First-principles data

At the the study of doping limits (r2SCAN, against HSE06's band edges) level, Sr2CeO4 [Pbam] shows an n-type doping limit below the CBM of 0.00 eV and an E_pin(p-type) − E_VBM of 1.18 eV. At the r2SCAN level, Sn2Ge2O7 [C2] shows a net magnetic moment μ of 0.00 Bohr magnetons per atom. At the the study of adsorption in HSE06+D4 (starting from r2SCAN's structures) level, Mg3Au (10-10) [P-3c1] shows a ΔE_ads of H (HSE06-D4) of -0.40 eV, a CO adsorption energy (HSE06+D4) of -0.37 eV and a HSE06+D4 adsorption energy difference ΔE_H* − ΔE_CO* of -0.02 eV. At the GW (G0W0@HSE06) level, Ga5P3Te3 [Pmm2] (start: HSE06) shows a calculated band-gap energy of 0.72 eV.